non-polar orthorhombic (Pbcn) HfO2 with C on 3.12% of the anion sites and compensating vacancies on 3.12% of the O sites, stress-free, Hf32C2O60 cell / DFT (r2SCAN) (remark: not checked against measurements) / theoretical Eg (counting any defect levels) 2.90 eV
2H-molybdenum disulfide, O_S–Cl_S, 2H polytype, at the measured lattice, charge 0, Cs symmetry, local vibrational mode: the 3rd highest of 3 / DFT (r2SCAN) (remark: may lie within the host's longitudinal optical band) / fraction of the mode's kinetic energy localized on the defect's O atom 0.88 / fraction of the mode's kinetic energy on a Mo atom 2.06 Å from the defect's O atom (larger fraction of 2 such atoms) 0.05 / kinetic energy fraction of the mode localized on the smaller contributor of the 2 Mo neighbors at 2.06 Å from the defect O 0.05 / vibration angle of the defect's O atom with respect to the c-axis 87 °
an N vacancy with added OH near the interface of Al2O3 on GaN(0001), 1.5 Å into the GaN from interface 1, the Ga face, (0001), of GaN against Al2O3 / TASK (remark: one site in one model; shallow levels aren't counted; the passivant doesn't stay bonded at the defect) / stable charge state at the VBM of GaN 2 e / stable defect charge state at EF = EC of GaN 0.00 e
amorphous oxide of In and Ga in the atomic ratio 1:5, 12 O atoms (those within 4 Å of the defect) at an O vacancy holding one H (charge +1; as H on metal; the missing O was bonded to 4 Ga; nearest metals Ga at 1.9 Å, Ga at 2.1 Å, Ga at 2.5 Å, Ga at 2.7 Å and Ga at 3.0 Å) / DFT (r2SCAN) (remark: not checked against measurements; a learned potential made the glass; the structure isn't a minimum in HSE06; includes a lasting rearrangement of the glass; without the cell's charged background, about 0.2 eV higher per unit of positive charge) / average initial-state O 1s core-level binding energy shift relative to the same atoms in the defect-free structure -0.02 eV
a single Sn adatom on Si(100)-(2×1), with one H on each dimer atom, unreacted with the surface / HSE06+D3(BJ)//r2SCAN+rVV10 (remark: the same calculation in r2SCAN+rVV10 missed its lab check; the intact adatom is only metastable) / energy gain on adsorption of an isolated atom, E(slab) + E(free atom) − E(adatom/slab) 1.20 eV
aluminum nitride (AlN), V_Al–Ga_Al, charge -1, spin 1, about C1 symmetry, nucleus: Al with 4 N at 1.86 to 1.89 Å, 1.89 Å from the atom with the most spin / hybrid DFT (HSE06) (remark: the isotropic part lacks core polarization) / smallest-magnitude principal value of the ²⁷Al hyperfine tensor -11.4 MHz / intermediate-magnitude principal value of the ²⁷Al hyperfine tensor -13.2 MHz / largest-magnitude principal component of A(²⁷Al) -13.6 MHz
product complex formed when Sn(N(CH3)2)4 is protonolyzed by HCl in the gas phase to Sn(N(CH3)2)3Cl and HN(CH3)2, singlet / ωB97X-D3(BJ) / Sn–N distance (bond broken in the reaction) 2.47 Å / Mayer bond order for the tin–nitrogen bond that undergoes cleavage in the reaction 0.35 / H–Cl distance (bond broken in the reaction) 2.98 Å / Mayer bond order for the hydrogen–chlorine bond that undergoes cleavage in the reaction 0.00 / r(Sn–Cl) for the bond made in the reaction 2.38 Å / MBO of the Sn–Cl bond that forms in the reaction 0.92
bond scission in SiH3CH3* yielding SiH2CH3* + H* on Si-terminated TaSi2(10-12) after adsorption of an additional 11.8 Si atoms nm⁻², 1.53 nm² cell / rev-vdW-DF2 (remark: not checked against measurements) / reaction energy relative to isolated adsorbed species, without coadsorbate interactions -1.12 eV
amorphous oxide of In and Zn in the atomic ratio 5:1, Zn atom (bonded to 5 O; 2.87 Å from the defect) at an O vacancy holding two H (charge 0; as two H on metals; the missing O was bonded to 3 In; nearest metals In at 2.0 Å, In at 2.3 Å, In at 2.5 Å, Zn at 2.9 Å and In at 3.4 Å) / LAK on r2SCAN geometries (remark: such values missed their lab check; a learned potential made the glass) / ⁶⁷Zn quadrupole coupling C_Q (eQV_zz/h) 17.2 MHz
AlF3 adsorbed on Al-terminated Ni2Al3(10-11) / r2SCAN+rVV10//rev-vdW-DF2 (remark: the same calculation in rev-vdW-DF2 missed its lab check on binding energies) / harmonic free energy of adsorption at 10 Pa and 200 °C -1.57 eV / harmonic free energy of adsorption at 10 Pa and 300 °C -1.31 eV / harmonic free energy of adsorption at 10 Pa and 400 °C -1.06 eV
Ir(001) top electrode / P4mm BaTiO3(001) / SrO-terminated SrRuO3(001) bottom electrode stack under short-circuit conditions, 17 cation planes thick, ending in TiO2, cubic perovskite SrRuO3 and fcc Ir strained to fit the film, abrupt single-domain model, polarized away from the top interface, reached by spontaneous reversal from the opposite polarity, planes counted from the interface that the polarization points away from / r2SCAN+rVV10 (remark: not checked against measurements) / layer-resolved density of states at EF for cation layer 13 0.00022 per eV per cation / layer-resolved density of states at EF for cation layer 14 2.1e-05 per eV per cation / layer-resolved density of states at EF for cation layer 15 0.0030 per eV per cation / layer-resolved density of states at EF for cation layer 16 0.0012 per eV per cation / layer-resolved density of states at EF for cation layer 17 0.058 per eV per cation
interstitial In near the interface of amorphous Al2O3 on amorphous InGaZn4O7, 4.7 Å into the amorphous InGaZn4O7 from interface 2, bonded to 5 O at charge +3, Fermi level at the VBM of amorphous InGaZn4O7, against tetragonal In / DFT (r2SCAN) (remark: one site in one model; includes a wider rearrangement of the stack; the defect moves or rebonds away from this site; not checked against measurements) / E^f (q = +3) -3.51 eV
interstitial H near the interface of amorphous HfO2 on amorphous Al2O3, 1.0 Å into the amorphous Al2O3 from interface 1, bonded to 1 O at charge +1, bonded to 1 Al + 1 Hf at charge -1 / HISS (remark: one site in one model; the H stays a proton, with its electrons on the stack's own atoms; the same calculation in HSE06 missed its lab check) / effective Hubbard correlation energy U of the defect at charge 0 -2.55 eV
gaseous Nb(NtBu)Cl2, name: (tert-butylimido)dichloroniobium / binary-encounter-Bethe (BEB) theory on G0W0 levels//ωB97X-D3(BJ) (remark: not checked against measurements) / 70 eV total electron ionisation (EI) cross-section 25.4 Å² / 100 eV total electron ionisation (EI) cross-section 24.5 Å² / 200 eV total electron ionisation (EI) cross-section 19.2 Å² / 500 eV total electron ionisation (EI) cross-section 11.2 Å² / 1000 eV total electron ionisation (EI) cross-section 6.73 Å²
cluster of 4 Fe atoms on pristine, unpassivated wurtzite ZnO(10-10), unreacted with the surface / rev-vdW-DF2 (remark: the same calculation in r2SCAN+rVV10 missed its lab check; the flat form isn't level) / heaped or upright form energy, taken relative to the flat-lying form 0.01 eV
H-terminated Ge(100)-(2×1) (one H per dimer atom), etch step (*Ge)2(*GeH)GeH + H2O(g) + H2O(g) → (*Ge)2GeH(OH) + *GeH2 + H2O(g) (H2O breaking the Ge-Ge dimer bond, with a second H2O as the proton's relay), 1.28 nm² cell / r2SCAN+rVV10 (remark: not checked against measurements) / co-adsorption energy of the two reactant molecules (negative if bound) -0.68 eV
cobalt aluminide (CoAl) (space group No. 221), in compression along [100], other stresses relaxed / DFT (r2SCAN) (remark: run without spin, though a magnetic state lies lower at the highest stress; past the first instability in r2SCAN) / compressive load per unit instantaneous area at 20% axial shortening 116.5 GPa / compressive load per unit instantaneous area at 22% axial shortening 125.4 GPa / compressive load per unit instantaneous area at 24% axial shortening 140.0 GPa / compressive load per unit instantaneous area at 26% axial shortening 158.2 GPa / compressive load per unit instantaneous area at 28% axial shortening 177.8 GPa / compressive load per unit instantaneous area at 30% axial shortening 206.0 GPa
bare Mo(110) surface, band of the antisymmetric W-F stretch of F bonded to Mo and W (the lower in wavenumber of 2 such; one mode per cell) at the reacting site before the step WF4* → WF3* + F* (earlier: WF6 dissociates at its bond to F, then the fragment gives F to the face), 1.1 nm² cell / r2SCAN+rVV10 (remark: such values missed their lab check in r2SCAN+rVV10) / harmonic wavenumber 492 cm⁻¹
zinc blende ZnS(110), unpassivated, etch step (*F)(*S)(*SH)ZnF → the surface without it + ZnF2(g) (ZnF2 leaving; once the site has reacted with 2 HF), 1.22 nm² cell / r2SCAN+rVV10 (remark: not checked against measurements) / reaction energy to the separated products 1.67 eV
cubic yttrium oxide, V_Y–N_O, charge +1, spin 1/2, on the Y site with 6 O at a mean 2.28 Å, about C1 symmetry, nucleus: Y with 6 O at 2.16 to 2.80 Å, 3.72 Å from the atom with the most spin / r2SCAN on HSE06 geometries / Voronoi atomic spin population ρ 0.003 electrons
the gas-phase ligand exchange MoH2Cp2 + Al(N(CH3)2)3 → MoH(N(CH3)2)Cp2 + AlH(N(CH3)2)2 / ωB97X-D3(BJ) / d(Mo-H) for the reacting bond of reactant 1 1.67 Å / Mayer bond index for the Mo-H bond that reacts in the first reactant 0.84 / Hirshfeld stockholder charge of the first reactant's molybdenum atom 0.35 e / R_Al–N (reacting bond in reactant 2) 1.78 Å / Mayer bond order of the second reactant's reacting aluminum–nitrogen bond 1.11 / aluminum partial charge in reactant 2 (Hirshfeld scheme) 0.58 e
amorphous Hf2Si2O5N2, reaction Hf-O + NH3 → Hf-NH2 + H-O of one molecule with one Hf-O bond, at one 2.02 Å bond picked for a low transition state, with the attacked Hf bonded to 6 O, and the leaving O to 2 Hf at an angle of 104° to the bond / PBE0-D3(BJ) on r2SCAN+rVV10 geometries (remark: a learned potential made the glass) / theoretical band gap Eg at Γ of the pristine host (no molecule present) 4.85 eV / theoretical supercell band gap at Γ with the unreacted molecule nearby 4.99 eV / theoretical Γ-point band gap of the cell at the transition state 4.99 eV / theoretical Γ-point band gap of the product supercell 5.01 eV
amorphous oxide of In and Ga in the atomic ratio 1:2, defect-free / LAK ΔSCF on r2SCAN geometries (remark: such values missed their lab check; a learned potential made the glass) / Δ⟨BE(O 1s) − BE(Ga 2p)⟩ vs. crystalline β-Ga2O3, average over 8 quenched samples -0.22 eV / relative chemical shift of the mean O 1s binding energy with respect to Ga 2p, vs. crystalline β-Ga2O3, lowest of 8 quenched samples -0.31 eV / shift in mean EB(O 1s) − EB(Ga 2p) with respect to crystalline β-Ga2O3, largest of 8 quenched samples -0.07 eV / 1 × standard deviation of the change in the average binding-energy difference, O 1s minus Ga 2p, over 8 melt-quenched models 0.09 eV / sample-minus-crystalline In2O3 shift in the mean O 1s − In 3d binding-energy difference, averaged over 8 quenched samples 0.21 eV / lowest shift among 8 quenched samples in the mean O 1s minus In 3d binding-energy difference, referenced to crystalline In2O3 0.10 eV
hydroxylated α-Al2O3(0001) (15.3 bridging OH nm⁻²), reaction O-H* + TiF4 → O-TiF3* + HF (first ligand exchange), 1.37 nm² cell / r2SCAN+rVV10 / E_HOMO − E_vac of the slab after the reaction step with any gaseous product removed -6.78 eV / slab LUMO energy relative to vacuum after the reaction step (any gaseous product removed) -2.78 eV / reaction-induced change in the cell's outward surface dipole, with any gaseous byproduct removed, relative to the surface before the step -0.92 e Å